* LiAgB2O4 (I-4, No. 82): optB86b-vdW theoretical min. direct gap 3.404 eV
* RbAlPH (P63mc), +3% biaxial strain in the (0001) plane: HSE06 theoretical min. direct gap 3.273 eV, strain-induced change in total energy 13.06 meV/atom, average in-plane stress (tensile positive) 3.080 GPa
* InAl3P3As (Pmm2, No. 25): PBEsol theoretical min. direct gap 1.431 eV
* Zn2SiO4 (I-42d, No. 122): LDA theoretical min. direct gap 2.841 eV; vs observed: Zn2SiO4 (willemite, R-3): band gap 5.4 eV
* AuRhF4 (Cmmm, No. 65): PBEsol0 theoretical min. direct gap 2.366 eV
* ordered Ba0.8Sr0.2Te (R-3m, No. 166): rev-vdW-DF2 theoretical min. direct gap 2.007 eV
* Rb2PbCd2Se4 (C2/m, No. 12), +3% uniaxial strain along [010]: DD-RSH-CAM theoretical min. direct gap 3.111 eV
* Hg2InAlI4 (P1), +1.5% biaxial strain in the (001) plane: N12-SX theoretical min. direct gap 2.299 eV
* brownmillerite-type Sr2In2O5, +1.2% biaxial strain in the (100) plane: HSE06 theoretical min. direct gap 2.337 eV
* K3SbSe3 (R3m, No. 160): HLE17 theoretical min. direct gap 2.328 eV
* KIF2 (P6_3/mmc, No. 194): HSE06 theoretical min. direct gap 3.056 eV
* CdAs2 (I4_122, No. 98), -0.8% uniaxial strain along [001]: PBEsol theoretical min. direct gap 0.851 eV
* KAgZrF6 (P312, No. 149): LDA theoretical min. direct gap 3.109 eV
* BaCdF4 (Cmc21), on the lattice of BaMgF4: HSE06 theoretical min. direct gap 6.549 eV
* CaAg2Se2 (P-3m1, No. 164): mBJ theoretical min. direct gap 1.701 eV
* Ag2BiGaS4 (I-4), on the lattice of Ag2BiGaSe4: EV93 theoretical min. direct gap 2.126 eV